Calculated properties

With DFT (LDA), we obtain for Ge2SSe3 [C2] a me* of 0.42 m₀.
Calculations on MoPt3 [P63/mmc] with DFT-HSE06 yield a D(E) averaged from about 0.4 eV below to about 0.4 eV above EF of 0.507 states/eV per atom and a max. Γ phonon freq. (computed cell) of 203.5 cm⁻¹.
With DFT-PBEsol, we obtain for Hf2In [P6_3/mmc] a B0 of 116 GPa.
Calculations on CsPbIrH6 [P3m1] with PBEsol+SOC yield a hole effective mass (harmonic mean over directions) of 1.816 m₀.